Calculated properties

## AlGa5N6 [Cm]
PBE results
m_h* (harmonic average over directions): 0.452 mₑ

## GeO [Cmce]
LDA results
remark: doubtful: it includes the strain energy of another functional's geometry
formation energy from the elements: -1.24 eV per atom
lab value: GeO (phase not stated): formation enthalpy -261.9 kJ/mol (298 K)

## In6P5As [C222]
SevenNet-0 (machine-learned potential) results
bulk modulus K: 56 GPa

## ordered Sn0.875Si0.125 [P3m1]
GFN1-xTB (tight binding) results
volume per atom: 32.6 Å3/atom

## ZrNb3O8 [Pmmm]
MACE-MPA-0 (machine-learned potential) results
polycrystalline shear modulus in the Voigt-Reuss-Hill approximation: 66.31 GPa
Young's modulus (Voigt–Reuss–Hill average): 180.3 GPa
ν (Hill average): 0.359
longitudinal sound velocity v_l (polycrystalline): 7.409 km s⁻¹
transverse sound velocity v_t of the polycrystalline aggregate: 3.471 km s⁻¹
Debye temperature from elastic constants: 501.0 K

## YSc2InN4 [I-4m2], biaxially strained by -1% in the (001) plane
PET-OMAD-S+D3(BJ) (machine-learned potential) results
E_strained − E_unstrained: 3.006 meV/atom
mean in-plane normal stress in the tension-positive convention: -4.101 GPa

## MgHg3S4 [Pm]
PBEsol results
remark: doubtful: the gap is so narrow that the bands may be inverted
m_h* (harmonic average over directions): 0.119 mₑ

## 2H-WTe2 [P63/mmc]
optB88-vdW results
theoretical lowest direct bandgap: 0.901 eV